DFT results

The (122) surface of molybdenum manganese boride Mo₃Mn₃B₄ (Amm2) was studied in RPBE (remark: on the MoB side of (122), next to Mn and Mo), where its dissociative adsorption barrier of gas-phase N₂ (RPBE) equals 0.69 eV.
the (01-12) intermetallic FeCo₅ surface (P-3m1) was studied in RPBE (remark: on (01−12), next to Co and Fe), where its dissociative adsorption barrier of gas-phase N₂ (RPBE) equals 1.60 eV, its dissociation barrier of adsorbed N₂ (RPBE) equals 1.75 eV, its RPBE transition-state energy for N₂ dissociation equals 1.603 eV and its RPBE dissociative adsorption energy of N₂ (adjacent fragments) equals -0.44 eV.